When a neutral vacancy on the Te sublattice (site 4 of 5) in MgHg₃ZnTe₅ (space group Cm) (30-atom cell, from the pure elements) is calculated with HSE06 hybrid DFT (remark: doubtful: it includes the strain energy of another functional's geometry), the formation energy is 3.86 eV.
When a neutral Au-on-Rh antisite in RhAu2Zn3 (space group P4/mmm) (24-atom cell, from the pure elements) is calculated with AM05 (remark: doubtful: it includes the strain energy of another functional's geometry), the formation energy is 0.52 eV.